RPBE gives a regular Si-O bond near the interface of monoclinic HfO2(001) on amorphous SiO2 (0.6 Å into the amorphous SiO2 from interface 1, total charge 0, reaction: Si-O + H2O → Si-OH + H-O) (remark: one path at one site in one model; the bonds that change differ from those named; not checked against measurements) an initial-state energy relative to the isolated neutral site and gas-phase H<sub>2</sub>O of 0.05 eV, an energy at the top of the minimum-energy path relative to the unreacted neutral site and isolated H<sub>2</sub>O of 1.68 eV and a FS energy referenced to the separated reactants, neutral site and gas-phase H<sub>2</sub>O of 0.09 eV.
PBEsol (partly with r²SCAN force constants) + Boltzmann transport (3- and 4-phonon and isotope scattering) predicts that zinc-blende ZnSe (space group F-43m) (remark: only informally compared with measurements) has a lattice thermal conductivity κ<sub>L</sub> at 200 K of 29.6 W/m·K, a lattice thermal conductivity κ<sub>L</sub> at 300 K of 18.2 W/m·K, a lattice thermal conductivity κ<sub>L</sub> at 400 K of 12.8 W/m·K and a lattice thermal conductivity κ<sub>L</sub> at 600 K of 7.71 W/m·K. In experiments on it, the thermal conductivity is 0.19 W/(cm K), or 19 W/(m K) (300 K, lattice part).
r²SCAN ΔSCF on r²SCAN+rVV10 geometries predicts that an O atom (in C5H3F6O2; bonded to C, and to Si of the surface; accepting an H bond from O) of reacted hexafluoroacetylacetone (enol) (turned into C5H3F6O2 (with H from the slab, on Si)) on H-terminated Si<sub>0.5</sub>Ge<sub>0.5</sub>(100)-(2×1) (one H per dimer atom) (adsorbed at an areal density of 0.82/nm²) (remark: not checked against measurements; one random arrangement of the alloy; other products may be lower) has a core-level O 1s binding-energy shift (relative to O bonded to C in gaseous Hhfac) of -1.88 eV, an initial-state part of the O 1s shift (relative to O bonded to C in gaseous Hhfac) of -0.25 eV and a final-state (screening) part of the O 1s shift (relative to O bonded to C in gaseous Hhfac) of -1.63 eV.
r²SCAN+rVV10 gives the Ru<sub>i</sub> defect in 2H-WSe<sub>2</sub> (space group No. 194) (remark: the spin is unsure; a lower state may be missing) an unpaired-spin count for q = +2 of 0.0, an unpaired-spin count for q = +1 of 3, an unpaired-spin count for q = -1 of 1, an unpaired-spin count for q = -2 of 0.0, a m<sub>loc</sub>(Ru), q = +1, PAW-sphere projection of 1.64 Bohr magnetons and a m<sub>loc</sub>(Ru), q = -1, PAW-sphere projection of 0.46 Bohr magnetons.
RPBE//rev-vdW-DF2 predicts that AlBrCl adsorbed on Al-terminated Al3Ta(110) (remark: the same calculation in rev-vdW-DF2 missed its lab check) has a formation energy (reference phases: Al(s), HBr(g), HCl(g), H<sub>2</sub>(g)) of -2.67 eV.
HSE06 on r²SCAN+rVV10 geometries predicts that a zb-Al<sub>0.75</sub>Sc<sub>0.25</sub>N supercell whose cation sublattice is 4.17% beryllium and whose anion sublattice is 4.17% oxygen (fully relaxed Al<sub>34</sub>Sc<sub>12</sub>Be<sub>2</sub>N<sub>46</sub>O<sub>2</sub> supercell, one special quasi-random structure) (remark: this method missed its lab check) has a calculated band-gap energy (counting any defect levels) of 4.08 eV.
PBEsol on r²SCAN+rVV10 geometries gives the 180° DW on (010) in o-Hf<sub>0.964</sub>Y<sub>0.018</sub>Nb<sub>0.018</sub>O<sub>2</sub> (Pca21) (tetragonal distortion pattern reversed across the wall, polar layers aligned, Pbca-like at the wall, single random configuration of 168 sites) (remark: not checked against measurements; its three steps pass no Y) a mean barrier for the wall to move one step, held flat (with oxygen crossing the cation plane) of 271 mJ/m².
ωB97M-V//ωB97X-D3(BJ) gives SiCl<sub>3</sub>(NSi<sub>2</sub>H<sub>6</sub>)⁺ → SiCl<sub>3</sub>⁺ + NSi<sub>2</sub>H<sub>6</sub> (gas phase) (remark: not checked against measurements) a dissociation energy D_0 of 3.21 eV.
RPBE ΔSCF on r²SCAN+rVV10 geometries gives a C atom (bonded to 3 H and C; one of 4 alike) of gaseous tetrakis(ethylmethylamido)zirconium (Zr(NEtMe)4) (single molecule in vacuum) (remark: its lab check passed, but lacked some of these elements) a C 1s XPS binding energy on the vacuum scale with single-line experimental calibration of 290.04 eV and a carbon 1s core-electron binding energy shift (ΔCEBE) from C bonded to 4 H in gaseous CH<sub>4</sub> of -0.80 eV.
transition-state theory on rev-vdW-DF2//r²SCAN+rVV10 gives trichloro(propyl)silane adsorbed on clean Mo(110) (surface cell area 1.12 nm², p = 10 Pa) (remark: this method missed its lab check on desorption) a log10 of the fractional coverage of physisorbed or chemisorbed intact molecules in equilibrium with the gas at 250 °C, not counting reactions of -5.6.
PW6B95-D3(BJ)//ωB97X-D3(BJ) gives the gas-phase formation of SiCl4 and AlHCl2 from SiHCl3 and AlCl3 via ligand exchange (remark: not checked against measurements) a Δ<sub>r</sub>H(298 K) of 58.1 kJ/mol.
r²SCAN-D4//ωB97X-D3(BJ) gives OsO<sub>2</sub>Cl<sub>2</sub> → OsO<sub>2</sub>Cl + Cl (gas phase) (remark: not checked against measurements) a dissociation energy at 0 K of 2.62 eV.
DD-PBE0 predicts that one added water molecule (whole or as two hydroxyls) in amorphous Ga-Zn oxide (Ga:Zn = 1:1) (at a site beside a void where it rests at charge 0 as two hydroxyls, with O bonded to Zn at 1.93 Å, Zn at 2.00 Å, Zn at 2.10 Å, and O bonded to Zn at 1.90 Å) (remark: a learned potential made the glass; not checked against measurements, and a related check on crystals missed; one site in one model) has an energy change on splitting the molecule into two hydroxyl groups of -0.06 eV.
RPBE//rev-vdW-DF2 predicts that the CH<sub>3</sub>NCH* → CH<sub>3</sub>NC* + H* step on the Al-terminated γ-TiAl(110) slab (remark: not checked against measurements) has a reaction energy with each species adsorbed separately of -0.39 eV.
RPBE on rescaled r²SCAN geometries predicts that a free-standing [110] NW (diameter 0.65 nm) of TaP (space group No. 109) (10 atoms per unit cell, composition Ta<sub>5</sub>P<sub>5</sub>, T = 300 K, transport along the wire axis) (remark: not checked against measurements; partly reconstructed from the ideal cut) has a ballistic conductance for a Fermi level shift of -0.2 eV of 3.99 G₀, a ballistic conductance for a Fermi level shift of -0.1 eV of 3.98 G₀, a ballistic conductance for a Fermi level shift of +0.1 eV of 2.99 G₀ and a ballistic conductance for a Fermi level shift of +0.2 eV of 2.98 G₀.
r²SCAN+rVV10 predicts that octafluorocyclobutane adsorbed on bare β-Ga2O3(010) (associative (non-dissociative) adsorption at 0.73 nm⁻²) (remark: not checked against measurements; the surface is metastable, as it has a lower form) has an adsorption energy, defined as E(adsorbate/surface) − E(surface) − E(free adsorbate) of -0.67 eV.
RPBE ΔSCF on r²SCAN+rVV10 geometries gives a surface Ti atom (bonded to 8 Si, and to F of the adsorbate; 0.1 Å above the adsorbate-free surface's top heavy atom; one of 2 alike) beside intact adsorbed BF3 on bare (001) surface of C54-TiSi<sub>2</sub> (adsorbed at an areal density of 0.64/nm²) (remark: its lab check passed, but had no case like this; the thin slab distorts; the surface is metastable, as it has a lower form) a titanium 2p3/2 core-electron binding energy shift (ΔCEBE) from the same level in the substrate of 0.72 eV.
r²SCAN-D4/SMD//B3LYP-D4 with no outer waters predicts that the aqueous speciation reaction [Ti(OH)<sub>4</sub>(H<sub>2</sub>O)<sub>2</sub>] + CH<sub>4</sub>N<sub>2</sub>O = [TiO(CH<sub>4</sub>N<sub>2</sub>O)(OH)<sub>2</sub>(H<sub>2</sub>O)<sub>2</sub>] + H<sub>2</sub>O (ligand, in any protonation state: urea) (remark: not checked against measurements, and ωB97M-V/SMD's mean absolute error on binding constants is 8.1 log units) has a common logarithm of the reaction equilibrium constant at 25 °C of 0.2.
r²SCAN with spin–orbit coupling + a Boltzmann size-effect model predicts that β-ZrSi (space group Cmcm) (averaged over orientations, single crystal with fully diffuse surfaces) (remark: not checked against measurements; its bulk resistivity comes from a calculation that missed its lab check) has a square-wire resistivity at 295 K and 5 nm linewidth of 61.8 μΩ-cm, a square-wire resistivity at 295 K and 10 nm linewidth of 37.7 μΩ-cm, a square-wire resistivity at 295 K and 20 nm linewidth of 25.3 μΩ-cm and a square-wire resistivity at 295 K and 50 nm linewidth of 17.9 μΩ-cm.
r²SCAN gives an O atom (bonded to 1 In, 1 Ga and 1 Zn; 3.94 Å from the defect) at an O vacancy holding one H (charge +1; as H on metal; the missing O was bonded to 2 In, 1 Ga and 1 Zn; nearest metals In at 2.1 Å, Zn at 2.2 Å, In at 2.2 Å, Ga at 2.5 Å and Zn at 3.0 Å) in amorphous indium gallium zinc oxide with an atomic ratio of In:Ga:Zn = 2:1:1 (remark: such values missed their lab check; a learned potential made the glass) a ¹⁷O quadrupolar coupling constant C_Q of 3.37 MHz and a quadrupole asymmetry parameter η of 0.51.
HSE06 gives the Ca<sub>Hf</sub> defect in HfO<sub>2</sub> (space group No. 137) (remark: a further charge may be stable) a maximum stable charge state, q<sub>max</sub> of 0.00 e and a lowest stable net charge of -2 e.
PBE0-D3(BJ) predicts that gaseous InBr3(NH2Me) has a dipole moment μ of 5.89 D, a HOMO energy, E<sub>HOMO</sub> of -8.06 eV, a calculated E<sub>gap</sub> (HOMO-LUMO) of 6.16 eV, a vibrational zero-point energy of 183.7 kJ/mol, a standard molar entropy S°_m(298 K) of 455 J/(mol K) and a calculated harmonic wavenumber of the strongest IR absorption band of 1032 1/cm.
HSE06 gives the Fe<sub>i</sub> defect in 4H-SiC (space group No. 186) (overall spin moment 0 μB when the defect charge is +2, 1 μB when it is +1, metastable arrangement when it is +1) (remark: a lower electronic state was found; such values missed their lab check) a FWHM at 0 K of the luminescence from electron capture by a centre of charge +2 of 0.40 eV and a PL band width W(0 K) for hole capture by the +1 state of 0.42 eV.
r²SCAN (VASP) gives P on As's site at the antiphase boundary on (110) in GaAs (space group F-43m) (after sliding sideways from the ideal structure, charge 0, relative to its site in the bulk) (remark: not checked against measurements; the reference site may not be converged) a site energy at 1.1 Å from the fault center with 1 As and 3 Ga neighbors of 0.028 eV, an E<sub>site</sub> at d = 3.0 Å from the fault center (next to 4 Ga) of -0.023 eV, an E<sub>site</sub> at d = 5.0 Å from the fault center (next to 4 Ga) of 0.004 eV and an E<sub>site</sub> at d = 7.0 Å from the fault center (next to 4 Ga) of -0.015 eV.
r²SCAN on HSE06 geometries predicts that the Se<sub>O</sub> defect in InGaZnO<sub>4</sub> (space group No. 10) (Ga and Zn ordered in rows, charge +3, spin 1/2, on the O site with 1 Ga and 3 In at a mean 2.15 Å, about C1 symmetry, nucleus: Ga with 4 O at 1.81 to 1.93 Å and 1 Se at 2.63 Å, 2.63 Å from the atom with the most spin) (remark: this charge is never the stable one; the isotropic part lacks core polarization; in a test radical the isotropic part was over 25% off the all-electron value) has an isotropic hf interaction constant a of ⁶⁹Ga of -27.9 MHz and a b(⁶⁹Ga) (axial hf term, A∥ = a + 2b) of 2.58 MHz.
rev-vdW-DF2 gives the (111) surface of RhSi (space group Pnma) (outer planes as cut: Rh/Si2/Rh/Si at depths of 0.0/0.1/0.3/0.4 Å, axes: 5.6 × 3.1 × 6.4 Å) (remark: not checked against measurements) a WF of 4.99 eV.
rev-vdW-DF2 on r²SCAN+rVV10 geometries predicts that one Au atom on free-standing monolayer 1T-TiS2 with two S vacancies, one in each face and as close as they can be (remark: not checked against measurements; the empty opening is metastable; leaving the opening costs more) has a permeation barrier across the sheet, referenced to the landing site of 1.29 eV.
B2GP-PLYP-D3(BJ)//ωB97X-D3(BJ) predicts that the gas-phase dissociative ionization e⁻ + MoCp2F2 → MoCp2F⁺ + F + 2 e⁻ (remark: not checked against measurements) has a thermochemical onset at 0 K of 9.96 eV.
r²SCAN predicts that an O atom (neighbours Zn at 2.05 Å (which has 4 O), In at 2.30 Å (5 O), In at 2.33 Å (5 O); H at 0.972 Å; 0.97 Å from the defect) at an O vacancy holding two H (charge +1; as one H on metal and a hydroxyl; the missing O was bonded to 2 In and 1 Ga; nearest metals Ga at 1.9 Å, In at 2.4 Å, In at 2.5 Å, Zn at 3.2 Å and Zn at 3.7 Å) in amorphous indium gallium zinc oxide with an atomic ratio of In:Ga:Zn = 5:1:6 (remark: not checked against measurements; a learned potential made the glass; this form is never the stable one in HSE06) has a one-third of the trace of the ¹⁷O hyperfine tensor of -36.5 MHz, a ¹⁷O hyperfine principal value (smallest in magnitude) of -28.1 MHz, an intermediate-magnitude ¹⁷O A-tensor principal component of -28.4 MHz and a largest-magnitude principal component of the oxygen-17 hyperfine interaction of -53.2 MHz.
r²SCAN + Landauer transport predicts that O at an interstitial site of the Σ9(221)[1-10] STGB in NiAl with the CsCl structure (4.06 solute atoms/nm²) (remark: this method missed its lab check on pure metals' clean boundaries; a lower structure may exist; may not be converged) has a ΔRA relative to the clean boundary of 0.010 fΩ m², a resistance-area product of 1.13 fΩ m², a ⟨R⟩, average electron reflection probability of 54.4 % and an areal Landauer conductance of 0.4827 ×10¹⁵ S/m².
r²SCAN+rVV10//rev-vdW-DF2 gives the reaction CH2NCCH* → CH2NCC* + H* on Ni/Si-terminated NiSi(111) (remark: not checked against measurements) a reaction energy with each species adsorbed separately of 0.30 eV.
optB88-vdW//rev-vdW-DF2 gives the loss of one H atom from adsorbed CH<sub>2</sub>OH to the Rh(211) surface, leaving CHOH* and H* (remark: not checked against measurements) a reaction energy with each species adsorbed separately of -0.31 eV.